DFT results

We ran SOGGA on cesium lithium nickel fluoride (CsLiNiF₆) [P312] and found that its lowest ω_opt(Γ) (< 0 if imaginary) is 52.82 cm-1. When YTlSTe [R3m] is calculated with LDA, the cell volume per atom is 28.2 Å³/atom. We ran r2SCAN on ordered ZnS₀.₅Se₀.₅ [I-42d] and found that its cell volume per atom is 21.1 Å³/atom. We ran LDA on zirconium nickel antimonide (Zr₂NiSb) [Amm2] and found that its DOS near EF (about ±0.2 eV) is 1.012 states/eV per atom and its ⟨vF⟩ is 2.165 10⁵ m/s. When Cs₆OTe₂ [P-3m1] is calculated with r2SCANh, the calculated band gap Eg is 2.68 eV. We ran PBEsol on Li₂GaBS₄ [I-4] (lattice parameters set to Li₂ScBS₄ values) and found that its lowest ω_opt(Γ) (< 0 if imaginary) is 127.6 cm-1, its mean high-frequency relative permittivity is 5.262, its orientationally averaged refractive index in the long-wavelength limit is 2.294 and its birefringence (ne − no) is 0.131. We ran TPSS on β-cristobalite silica [I-42d] ([110]–[001] shear strain: +1.5%) and found that its E_strained − E_unstrained is 0.298 meV per atom and its shearing stress is 0.438 GPa. We ran LDA on tin lead silicide (Sn₂PbSi₅) [P-42m] and found that its calculated band gap Eg is 0.18 eV. We ran r2SCAN on CuAgHgSnSe2Te2 [C2] (+1.6% biaxial strain in the (010) plane) and found that its unit cell dimension a is 8.886 Å, its lattice parameter b is 11.77 Å, its cell length c is 6.290 Å, its D_calc is 6.380 g/cm3, its avg. NN distance rNN is 2.561 Å and its shortest center-to-vertex distance in the Sn coordination polyhedron is 2.609 Å. We ran r2SCAN on BaAg2Sn [R-3m] and found that its enthalpy of formation is -0.36 eV/atom. When Ba2PtO4 [Cmmm] is calculated with PBEsol, the G_Hill is 34.21 GPa, the E_VRH is 91.12 GPa, the ν_VRH is 0.332, the longitudinal sound velocity vl (polycrystalline) is 4.523 km/s and the polycrystalline transverse sound velocity is 2.270 km/s. We ran PBEsol on HfZrCB [P4/mmm] and found that its K0 is 207 GPa.